Simulation summary

compound	case	method	remark	result
bare TiN(100) surface	reaction [C6H6O3P]* + Ru(tmm)(CO)3 → [C6H6O3P]Ru(tmm)(CO)2* + CO (Ru(tmm)(CO)3 = tricarbonyl(trimethylenemethane)ruthenium) at a full inhibitor layer of phenylphosphonic acid (bound by PhPO3H2 → PC6H6O3* + ½ H2; 4.5 per nm²), A = 1.78 nm² per cell	r2SCAN+rVV10	not checked against measurements; from a constrained structure, not a true saddle; its electronic state is in doubt	activation barrier relative to the adsorbed state 5.66 eV
bare Rh(111)	reaction C4H9S* → C4H8 + SH* at a full inhibitor layer of butanethiol (bound by BuSH → C4H9S* + ½ H2; 7.0 per nm²), 0.99 nm² cell	optB88-vdW//r2SCAN+rVV10	r2SCAN+rVV10 missed its lab check on layers' densities and losses; a higher saddle may lie on the way; a lower path may exist; its electronic state is in doubt; r2SCAN+rVV10's magnetism here may be an artefact	activation energy 2.32 eV
bare molybdenum(110)	reaction MoCl5 → MoCl4* + Cl* at a full inhibitor layer of (dimethylamino)dimethyl(octyl)silane (bound by SiMe2(nOct)(NMe2) → SiC12H28N* + ½ H2; 2.6 per nm²), A = 1.54 nm² per cell	optB88-vdW//r2SCAN+rVV10	not checked against measurements; from a constrained structure, not a true saddle; the adsorbed precursor is ionized, so this holds only at about one per cell	activation barrier relative to the adsorbed state 1.63 eV
bare copper(111)	reaction C5H9O2* → C4H9* + CO2 at a full inhibitor layer of pivalic acid (bound by tBuCOOH → C5H9O2* + ½ H2; 3.4 per nm²), A = 1.48 nm² per cell	r2SCAN+rVV10	this method missed its lab check on layers' densities and losses	activation energy 2.76 eV; ΔE<sub>rxn</sub> (separated products) 1.45 eV
Si(100)-(2×1) with Cl-Si-Si-Cl surface dimers (one Cl per dimer atom)	reaction Hf(NEtMe)4 → Hf(NEtMe)3* + NEtMe* (opening one of the surface's Si-Si bonds; Hf(NEtMe)4 = tetrakis(ethylmethylamido)hafnium), A = 1.18 nm² per cell	HSE06-D3(BJ)//r2SCAN+rVV10	r2SCAN+rVV10 missed its lab check on barriers; a higher saddle may lie on the way; a lower path may exist; an electron probably moves on adsorption; crowded by its periodic images	activation barrier relative to the adsorbed state 3.10 eV
OCH<sub>3</sub>-covered SiO<sub>2</sub>(101) in the α-cristobalite phase with an areal density of 4.9 OCH<sub>3</sub>/nm²	reaction MoCl5 → MoCl4* + Cl* (opening one of the surface's Si-O bonds), A = 1.63 nm² per cell	optB88-vdW//r2SCAN+rVV10	r2SCAN+rVV10 missed its lab check on barriers; a lower path may exist	activation barrier relative to the adsorbed state 2.93 eV; E<sub>TS</sub> − E(separated reactants) 2.04 eV
Si0.5Ge0.5(100), with OH on each dimer's Si and H on its Ge, on alternate sides of the row	reaction O-H* + MoF6 → O-MoF5* + HF, 1.22 nm² cell	optB88-vdW//r2SCAN+rVV10	r2SCAN+rVV10 missed its lab check on barriers; an electron probably moves on adsorption; one random arrangement of the alloy	activation barrier relative to the adsorbed state 0.63 eV
O-Ru(C<sub>5</sub>H<sub>5</sub>)*-bearing amorphous Ta<sub>2</sub>O<sub>5</sub> (4.7 OH per nm²) from O-H* + Ru(C5H5)2 → O-Ru(C<sub>5</sub>H<sub>5</sub>)* + C5H6	reaction Ru(C5H5)* + H2 → RuH(C5H5)* + H* (with that H on an atom that held the fragment), A = 1.27 nm² per cell	rev-vdW-DF2//r2SCAN+rVV10	not checked against measurements; a bond of the adsorbed molecule is much longer than in the gas; one patch of a glass that a learned potential made; the adsorbed and transition states count from slightly different forms of the surface; the slab has a lower form	activation barrier relative to the adsorbed state 1.15 eV
amorphous HfO<sub>2</sub> surface bearing 6.7 OH groups per nm²	reaction MoOCl4 → MoOCl3* + Cl*, A = 1.19 nm² per cell	HSE06-D3(BJ)//r2SCAN+rVV10	r2SCAN+rVV10 missed its lab check on barriers; a lower path may exist; a proton moves first, over the path's highest saddle; includes a rearrangement of the surface; one patch of a glass that a learned potential made; other bonds change too	activation barrier relative to the adsorbed state 0.24 eV
amorphous TiO2 with 4.1 OH per nm², carrying the product of Mo(C6H6)2 → Mo(C6H6)* + C6H6	reaction Mo(C6H6)* + H2 → Mo(H2)* + C6H6 (with the co-reactant's H-H bond parted), 1.46 nm² cell	optB88-vdW//r2SCAN+rVV10	not checked against measurements; a lower path may exist; a spin crossing wasn't calculated; one patch of a glass that a learned potential made; the precursor's own reaction is doubtful	activation barrier relative to the adsorbed state 1.02 eV; E<sub>TS</sub> − E(separated reactants) 0.48 eV
O-MoOF<sub>3</sub>*-bearing amorphous Al<sub>2</sub>O<sub>3</sub> surface with 7.2 OH per nm², made by O-H* + MoOF<sub>4</sub> → O-MoOF<sub>3</sub>* + HF	reaction MoOF3* + H2 → MoHF3(OH)*, A = 1.11 nm² per cell	ωB97M-V//r2SCAN+rVV10	not checked against measurements; a lower path may exist; one patch of a glass that a learned potential made; the slab has a lower form	activation barrier relative to the adsorbed state 2.26 eV; E<sub>TS</sub> − E(separated reactants) 2.14 eV
hydroxylated monoclinic ZrO2(-111), with 4.5 bridging OH per nm², carrying the product of O-H* + Ru(cymene)(chd) → O-Ru(cymene)(chd·H)*	reaction Ru(cymene)(chd·H)* + H2 → RuH(cymene)* + chd·H2, A = 1.33 nm² per cell	r2SCAN+rVV10	not checked against measurements; a lower path may exist	activation barrier relative to the adsorbed state 0.80 eV; E<sub>TS</sub> − E(separated reactants) 0.68 eV